Formula  System  Functional  Remark  E$_{B}$(O 1s) − E$_{B}$(O 1s of O bonded to C and Hf in Hf(OMe)4 gas) [eV]
Si$_{0.5}$Ge$_{0.5}$(100)-(2×1) with the dangling bond of every dimer atom saturated by one H  O atom (in C4H12HfO4; bonded to C and Hf; O-C 1.40 Å, O-Hf 1.92 Å; one of 2 alike) of reacted Hf(OMe)4 (inserted into a surface Ge-Si bond), surface coverage 0.82 nm⁻²  HSE06 ΔSCF on r²SCAN+rVV10 geometries  not checked against measurements; one random arrangement of the alloy; other products may be lower  -0.47